HgCd$_{2}$S$_{2}$Se in P3m1, no. 156 (+1.6% (0001) biaxial strain) was studied in r2SCAN, where its lowest Γ-point phonon frequency excluding acoustic modes (imaginary reported as negative) equals 23.71 1/cm.
zinc-blende gallium(III) arsenide (under uniaxial strain of -3% in the [001] direction) was studied in MACE-MPA-0 (machine-learned potential), where its lowest Γ-point phonon frequency excluding acoustic modes (imaginary reported as negative) equals 247.5 1/cm.